First-principles data

gas-phase protolysis TaCp(CO)4 + PH₃ → Ta(PH₂)(CO)₄ + CpH; ωB97X-D3(BJ); Ta-P distance (new bond in the first product): 2.43 Å; Ta-P Mayer bond order (new bond in the first product): 1.12; Hirshfeld charge on the Ta in the first product: 0.20 e; H-C distance (new bond in the second product): 1.11 Å; H-C Mayer bond order (new bond in the second product): 0.92